Calculations on the v_{Ga}-v_{O} complex in ZnGaInO4 (space group P2/m, #10) (cation-ordered structure, O site coordinated by 2 Ga + 2 Zn, average distance 1.99 Å, total magnetic moment 1 μB for q = +2 and 2 μB for q = +1, metastable configuration for q = +2) with HISS (remark: may be a broken-symmetry spin state; one charge is never the lowest (negative U); other motions may carry the capture; such barriers missed their lab check, and real ones can be far lower) yield an electron capture barrier from Marcus theory (initial charge state +2) of 0.71 eV.
Calculations on the Au_{Si}-In_{Si} complex in Si (M_tot = 2 μ_B at q = 0, M_tot = 1 μ_B at q = -1) with HISS (remark: the spin is unsure; such barriers missed their lab check, and real ones can be far lower) yield an electron capture barrier from Marcus theory (initial charge state 0) of 0.34 eV and a Marcus barrier height for hole trapping at the defect with charge -1 of 0.66 eV.
With HISS, we obtain for W_{i} in zinc-blende SiGe (ordered-alloy cell, N↑ − N↓ equivalent to 1 μB with defect charge +1 and 0 μB with defect charge 0) (remark: such barriers missed their lab check, and real ones can be far lower) a Marcus barrier height for hole trapping at the defect with charge 0 of 0.35 eV.
Calculations on Ca on Al's site in alpha-Al2O3 (space group R-3c) (net spin 3 μB at charge +2 and 2 μB at charge +1) with DD-r²SCAN (remark: the spin is unsure; the carrier changes its orbital on the way; such barriers missed their lab check, and real ones can be far lower) yield a Marcus barrier height for hole trapping at the defect with charge +1 of 0.02 eV.